Task: estimate the r2SCAN result for Rb₂PaTe₃O₁₂ (R-3m).
Answer: 400–700 nm absorption cross section per volume of a sphere in water in the small-particle limit 3.0 μm²/μm³ and 700–1350 nm absorption cross section per volume of a sphere in water in the small-particle limit 8.6 μm²/μm³

Q: What does r2SCAN give for rhombohedral perovskite lanthanum gallate?
A: The ρ_calc is 7.23 g/cm^3.
In the lab, LaGaO3 (perovskite, Pnma) shows a density of 7.208 g/cm³ (from unit-cell volume).